Q: What does r²SCAN give for an O atom (bonded to 3 In and 1 Ga at 1.85 to 2.24 Å) in amorphous form of InGaZnO₄ (non-defective cell, melt-quench realization 6) (remark: such values missed their lab check; a learned potential made the glass)?
A: The ¹⁷O QCC (C_Q) is -2.02 MHz and the EFG asymmetry parameter η is 0.70.